Calculated properties

* Al(N(CH3)2)(C2H5)2 adsorbate on Al3Sc(111) with mixed Al/Sc termination: rev-vdW-DF2 zero-point energy change on adsorption 0.01 eV, net Bader charge on the adsorbate -0.49 e, work function change on adsorption (one adsorbate per 1.16 nm²) -0.57 eV, highest harmonic wavenumber of the adsorbate 3001 cm-1
* free-standing (100) film of 2 cation layers cut from body-centred tetragonal (P42/mnm) ZnO, indices defined for lattice constants 5.5, 5.5, 3.3 Å, nothing adsorbed: HSE06 on r2SCAN+rVV10 geometries (remark: not checked against measurements) surface energy (mean of both faces) 0.61 J/m2, energy relative to the bulk wurtzite (P63mc) phase 388.0 meV per cation, energy of the crystal that it was cut from relative to the bulk wurtzite (P63mc) phase 48.9 meV per cation, magnitude of the difference between its faces' vacuum levels 0.00 eV
* titanium disilicide (TiSi2) (Cmcm), silicon monovacancy, Si site, Wyckoff 4c, nearest neighbor Si, dNN = 2.51 Å: LAK + defect scattering theory (remark: not checked against measurements) residual resistivity in the dilute limit (averaged over directions) 43.4 μΩ cm per at.%
* isolated B⁰–Ar⁰ atom pair, lowest state found, positive when the dipole vector (− to +) points toward Ar: scalar-relativistic r2SCAN dipole moment (1.3 Å apart) 5.31 D, dipole moment (1.4 Å apart) 5.26 D, dipole moment (1.5 Å apart) 5.05 D, dipole moment (1.6 Å apart) 4.71 D, dipole moment (1.8 Å apart) 3.81 D, dipole moment (2 Å apart) 2.88 D
* reaction Si3H8* + Br* → SiH3SiH2SiH2* + HBr* on Si-terminated ZrSi2(021) (axes c < a < b): harmonic transition-state theory on r2SCAN+rVV10//rev-vdW-DF2 (remark: the same calculation in rev-vdW-DF2 missed its lab check on barriers; a pose with a barely broken bond is lower) log10 of the forward rate constant in s⁻¹ (200 °C, per site at unit coverages) -6.7, log10 of the forward rate constant in s⁻¹ (300 °C, per site at unit coverages) -3.2, log10 of the forward rate constant in s⁻¹ (400 °C, per site at unit coverages) -0.8
* ZrF4 (β polymorph), (100) surface, ligand transfer F* + Al(CH3)3 → CH3* + AlF(CH3)2, which hands CH3 to a top Zr atom (originally bonded to 6 F), A = 1.54 nm² per surface cell: rev-vdW-DF2//r2SCAN+rVV10 (remark: r2SCAN+rVV10 missed its lab check on barriers; a higher saddle may lie on the way; a lower path may exist) activation barrier (from the adsorbed state) 0.17 eV, transition-state energy (relative to the separated reactants) -0.90 eV, reverse barrier (from the adsorbed products) 0.42 eV, overall barrier (largest rise from any state to a later one, desorption included) 1.61 eV
* a-HfO2 with a surface OH coverage of 6.7 per nm², full inhibitor layer of pentanenitrile (bound by BuCN + H* → C5H10N*), supercell area 1.19 nm², surface density 3.3 molecules per nm²: r2SCAN+rVV10 (remark: one patch of a glass that a learned potential made; this layer may not form) highest occupied level of the slab (relative to vacuum) -5.24 eV, lowest unoccupied level of the slab (relative to vacuum) -0.93 eV
* ruthenium monoaluminide (RuAl) (Pm-3m), C_i diffusion, in 1 bar CH4 + 1 bar H2, dilute limit assumed, compound phases excluded: RPBE + harmonic transition-state theory on rescaled r2SCAN geometries and vibrations (remark: not checked against measurements) log10 of the permeability in atoms/(m s) (100 °C) -23.4, log10 of the permeability in atoms/(m s) (400 °C) -0.5, log10 of the permeability in atoms/(m s) (800 °C) 10.4